{"formula": "SrAg2Te2", "sg": "I4/mmm", "xc": "r2SCAN", "remark": "without LO-TO splitting", "highest-frequency Γ mode without LO–TO splitting [1/cm]": 130}
{"formula": "fluorite-type CoSi2", "sg": "Fm-3m", "case": "+4.5% shear strain between [110] and [001]", "xc": "HSE06", "remark": "without LO-TO splitting", "highest-frequency Γ mode without LO–TO splitting [1/cm]": 362}
{"formula": "Mg4PdSn", "sg": "I422", "xc": "r2SCAN", "remark": "without LO-TO splitting", "highest-frequency Γ mode without LO–TO splitting [1/cm]": 258}
{"formula": "tetragonal Be2Zn3S4Se", "sg": "#119", "case": "applied [100]–[001] shear of +2.4%", "xc": "r2SCAN", "remark": "without LO-TO splitting", "highest-frequency Γ mode without LO–TO splitting [1/cm]": 594}
{"formula": "Mg2Cd4S3Se3", "sg": "P3m1", "case": "+2% biaxial strain in the (0001) plane", "xc": "r2SCAN", "remark": "without LO-TO splitting", "highest-frequency Γ mode without LO–TO splitting [1/cm]": 358}
{"formula": "Zr3Mg", "sg": "Pmmm", "case": "on the lattice of Zr3Zn", "xc": "HSE06", "remark": "without LO-TO splitting", "highest-frequency Γ mode without LO–TO splitting [1/cm]": 284}
{"formula": "cubic Rb2LiYI6", "sg": "#225", "case": "cell parameters taken from Cs2LiYI6", "xc": "HSE06", "remark": "without LO-TO splitting", "highest-frequency Γ mode without LO–TO splitting [1/cm]": 182}
{"formula": "hexagonal LiVTe2", "sg": "#194", "case": "+1% (0001) biaxial strain", "xc": "r2SCAN", "remark": "without LO-TO splitting", "highest-frequency Γ mode without LO–TO splitting [1/cm]": 326}